First-principles data

Compound; System; Functional; Remark; Result
Ni(dmap)2 adsorbed on Al/Ni-terminated NiAl(110) precovered with 11.0 H per nm²; 1.64 nm² cell, dmap: 1-dimethylamino-2-propoxide; rev-vdW-DF2; -; "d_min(O–Al), adsorbate O to surface Al 1.84 angstrom; d(C–C) in the adsorbate 1.52 angstrom; length of the longest Ni-O bond within the adsorbed species 2.03 angstrom; length of the longest C-O bond within the adsorbed species 1.43 angstrom; length of the longest Ni-N bond within the adsorbed species 2.17 angstrom; length of the longest C-N bond within the adsorbed species 1.50 angstrom"
acetylacetone (enol) adsorbed on bare amorphous Al2O3; molecular adsorption, coverage 0.90 nm⁻²; r²SCAN+rVV10; "one small patch, and a learned potential made the glass; at best metastable, as a reacted form is lower in r2SCAN+rVV10"; "d_min(O_ads-Al_surf) 1.75 angstrom; d_min(C_ads-O_surf) 1.43 angstrom"
COOH adsorbed on Al/Cu-terminated η2-CuAl(001) (axes b < c < a); -; rev-vdW-DF2; -; "d_min(O–Al), adsorbate O to surface Al 1.90 angstrom; d_min(C–Al), adsorbate C to surface Al 2.07 angstrom; length of the longest O-C bond within the adsorbed species 1.33 angstrom; intra-adsorbate O–H bond length 0.99 angstrom"
N2O on the bare AlN(10-10) surface; molecular adsorption, coverage 1.08 nm⁻²; r²SCAN+rVV10; -; "d_min(O_ads-Al_surf) 1.80 angstrom; shortest N–N adsorbate–surface bond 1.44 angstrom; largest Δr(N–O) upon adsorption 0.184 angstrom; largest N-N bond length change, adsorbed minus free molecule 0.121 angstrom"